DFT results

ωB97X-D3(BJ) run on gaseous Mo(CO)5(NMe3)⁺, doublet, cation of: pentacarbonyl(trimethylamine)molybdenum finished: zero-point vibrational energy (ZPVE) = 4.510 eV
ωB97M-V/C-PCM//B3LYP-D4 run on the aqueous oxidation of the Ge-H bond of GeH2(SiH3)-H (a cluster model of SiGe) by H2O2 with HCl, 3 further explicit waters, etchant at 1 mol/L, its parts already together, one-step oxidation (remark: this method missed its lab check; the change with temperature is unreliable; B3LYP-D4 and ωB97M-V disagree, so the saddle may be misplaced; probably too high, as this functional overestimates saddles with a long O-O bond; ωB97M-V's barriers for Ge and SiGe are far above those from measured etch rates) finished: per-bond log10 TST rate (rate in s⁻¹) for 1 M preassociated etchant at T = 80 °C = -7.9